DFT results

WC predicts that Ca$_{2}$TeF$_{2}$ (space group I4/mmm) has a theoretical largest gap near E$_{F}$ of 1.571 eV and a theoretical energy gap between occupied and unoccupied states of 1.571 eV.
HSE06 gives the neutral Zn$_{i}$ defect in Zn$_{6}$S$_{5}$Se (space group C222) (pure-element reservoirs, 24-atom supercell) a formation energy E$_{f}$ of 3.62 eV.
mBEEF gives the Te$_{Br}$ defect (site 1 of 3) in ZrIBr$_{2}$ (space group Amm2) (on 1 of 16 sublattice sites) a theoretical energy gap between occupied and unoccupied states of 0.000 eV.
r2SCAN predicts that BaMgBiH(100) surface (space group P4/nmm) (slab thickness = 9.4 Å) has an electron affinity χ of 2.05 eV.